{"compound": "LiAgAlInS4", "space_group": "I-4", "system": "+0.75% [001]/[100] shear strain", "method": "DFT (PBEsol)", "calculated band gap [eV]": 1.82}
{"compound": "Rb2SBr4", "space_group": "I4/mmm", "system": "+4.5% [100]/[001] shear strain", "method": "r2SCAN meta-GGA", "remark": "doubtful: two programs disagree under PBEsol", "hole mass (harmonic mean over directions) [m_e]": 6.717}
{"compound": "Co6IrPt", "space_group": "P4/mmm", "method": "DFT (PBEsol)", "volume [Å³ per atom]": 11.5}
{"compound": "CuCN", "space_group": "P6mm", "system": "at the lattice parameters of AuCN", "method": "PBEsol+D3(BJ)", "remark": "doubtful: it relaxed to a cell whose proportions differ from the given one's by over 8%", "mean electron mass [electron masses]": 0.34}